## 3-atom Ti nanocluster on W(110) with O occupying threefold hollows in a (2×1) superstructure at 50% of a monolayer, lowest-energy isomer located, incl. any surface reaction
r2SCAN+rVV10 results
remark: may include a change of the surface itself; it reacts with the surface, and a lower structure may well be missing
shortest Ti-Ti distance in the cluster: 2.81 Å
minimum distance to surface O atoms: 1.82 Å
overall charge state of the cluster from Bader charge analysis: 5.04 e
ms of the cluster (Hirshfeld, net): 0.0 μB
cluster–support adhesion energy, E_adh (gas-phase cluster fixed in the adsorbed geometry as reference, positive for binding): 14.97 eV